Simulation summary

CdFrCl$_3$ (space group Pm-3m) was studied in r²SCAN+SOC, where its atomic volume equals 29.5 Å^3/atom.
Sn4SSeTe2 (space group Pm) (on the lattice of Ge4SSeTe2) was studied in r²SCAN+rVV10, where its calculated bandgap equals 0.00 eV.
Within GGA-PBEsol, NiMn$_2$Pt$_6$Fe$_3$ (space group C2/m) (remark: not the ground state) is found to have a D$_{calc}$ of 15.37 g/cm³, a mean nearest-neighbor separation of 2.633 Å, a unit-cell edge length a of 7.674 Å, a length of lattice vector b of 7.355 Å, a c lattice constant of 6.089 Å and a conventional unit cell angle β of 108.7 deg.
Within rVV10, Hf2SSeTe2 (space group No. 6) is found to have an atomic volume of 27.8 Å^3/atom.
Within GGA-PBEsol, GaAgSe$_2$O$_8$ (space group C2/m) ((001)-plane biaxial strain: -3%, cell clamped out of plane) (remark: doubtful) is found to have a direction-averaged optical dielectric constant of 3.849 and a long-wavelength index of refraction (isotropic average) of 1.962.
PbLu$_2$I$_2$ (space group R-3m) (-0.75% (0001) biaxial strain) was studied in BEEF-vdW, where its strain-induced change in total energy equals 0.977 meV/atom and its mean in-plane normal stress in the tension-positive convention equals -0.449 GPa.
Within MS0, Ag$_3$Cu$_3$Pt$_2$ (space group Fmmm) is found to have an electronic density of states near the Fermi level (within about 0.4 eV) of 0.395 states/eV per atom.
Within GGA-PBEsol, Y4Au3Li (space group P4/mmm) is found to have an electronic density of states near the Fermi level (within about 0.2 eV) of 0.689 states/eV per atom.